[r2SCAN+rVV10] Ce-doped polar orthorhombic Hf0.5Zr0.5O2 (Pca2₁) with Ce on 18.8% of cation sites, no applied stress, one quasirandom Hf13Zr13Ce6O64 supercell, single-domain homogeneous reversal by way of the T phase (P4_2/nmc) (remark: not checked against measurements): energy barrier for polarization reversal = 24.1 meV per formula unit, energy offset of the reversed-polarization state from the starting state, without dopant migration = 2.2 meV per formula unit, spontaneous polarisation along c, taken as half the switched charge = 44.6 μC/cm²
[HSE06 on r2SCAN+rVV10 geometries] HfO2 (polar orthorhombic, No. 29) doped with La and W on 6.25% and 3.12% of the cation sites respectively, zero external stress, single Hf29La2WO64 SQS cell, concerted ferroelectric switching by O migration across the cation layers via Pbcm (remark: not checked against measurements): energy barrier for polarization reversal = 182.6 meV per formula unit
[r2SCAN+rVV10] polar Pca2₁ Hf0.5Zr0.5O2 with cation-site Gd and anion-site F fractions of 6.25% and 3.12% respectively, zero stress, single Hf15Zr15Gd2O62F2 SQS cell, homogeneous polarization switching with polar and spacer layers interchanged (remark: not checked against measurements): energy barrier for polarization reversal = 71.6 meV per formula unit, energy offset of the reversed-polarization state from the starting state, without dopant migration = 35.3 meV per formula unit, spontaneous polarisation along c, taken as half the switched charge = 51.0 μC/cm²
[HSE06 on r2SCAN+rVV10 geometries] wurtzite GaN co-doped with Zn (16.7% of cation sites) and Ta (8.33% of cation sites), σ = 0, Ga36Zn8Ta4N48 SQS (one configuration), homogeneous P reversal, wurtzite → h-BN-like → inverted wurtzite (remark: not checked against measurements): energy barrier for polarization reversal = 375.1 meV per formula unit